Formula  Space group  Case  Theory  Computed energy gap between occupied and unoccupied states [eV]  Total magnetic moment per cell [Bohr magnetons]  Largest single-site spin moment (m_max) [Bohr magnetons]
β-ZnMoO4  -  Ta-on-Mo substitution (Ta(Mo)), 1 out of 4  DD-r²SCANH  0.000  1  0.198
Ge3Si3N8  #9  neutral N vacancy (V(N)) (site 6 of 8), simulation box of 28 atoms  PBE0  2.049  1  0.182